{"formula": "monoclinic ZrO2", "sg": "P21/c, no. 14", "case": "Sc incorporated on the Zr sublattice complexed with La incorporated on the Zr sublattice, charge -1, spin 1/2, about C1 symmetry, nucleus: Zr with 7 O at 2.03 to 2.35 Å, 3.84 Å from the atom with the most spin", "xc": "DFT-HSE06", "remark": "this charge is never the stable one; the isotropic part lacks core polarization", "axial ⁹¹Zr hyperfine coupling b (A∥ = a + 2b) [MHz]": -2.39}